Calculated properties

C49 ZrSi2; optB86b-vdW; density of states within about 0.2 eV of the Fermi level: 0.228 states/eV per atom
Mo3 Si4 Zr2 (#14), (010)-oriented surface, film thickness 13.4 Å; r2SCAN+SOC; density of states within about 0.2 eV of the Fermi level: 0.553 states/eV per atom
Y3Cu2Zn4, (001) film, about 8 Å thick (on the ordered crystal's own axes), with Sc for the outermost Y; LDA; density of states within about 0.2 eV of the Fermi level: 0.975 states/eV per atom
Nb5Ru (P4/mmm), (110) surface, 6.8 Å film; HSE06; density of states within about 0.2 eV of the Fermi level: 0.922 states/eV per atom
Zr3O (P6322), (11-20) surface, 14.0 Å film; r2SCAN; density of states within about 0.2 eV of the Fermi level: 0.751 states/eV per atom
Ag1 Au1 Hf1 (#129), (100)-oriented surface, film thickness 6.9 Å; TM; density of states within about 0.2 eV of the Fermi level: 0.688 states/eV per atom
Hf3 Mg3 Zr1 (#176), (0001)-oriented surface, film thickness 12.3 Å; PBEsol; density of states within about 0.2 eV of the Fermi level: 0.956 states/eV per atom
Fe1 Mn4 Ta5 (#123); PBEsol (remark: doubtful); density of states within about 0.2 eV of the Fermi level: 0.389 states/eV per atom
Ir1 La2 (#164), (10-10)-oriented surface, film thickness 10.9 Å; PBEsol; density of states within about 0.2 eV of the Fermi level: 0.993 states/eV per atom
Au2 Hf1 Zr3 (#99); optB86b-vdW; density of states within about 0.2 eV of the Fermi level: 0.500 states/eV per atom
F6 Mo1 Sr1 (#225), (110)-oriented surface, film thickness 9.2 Å; PBEsol; density of states within about 0.2 eV of the Fermi level: 0.619 states/eV per atom; spin polarisation near the Fermi level: 100 %; largest spin moment on one atom: 1.530 μB
Co2 Ge2 Ni1 (#187), (11-20)-oriented surface, film thickness 7.7 Å; PBEsol (remark: not the ground state); density of states within about 0.2 eV of the Fermi level: 0.940 states/eV per atom; spin polarisation near the Fermi level: -37.40 %; largest spin moment on one atom: 0.966 μB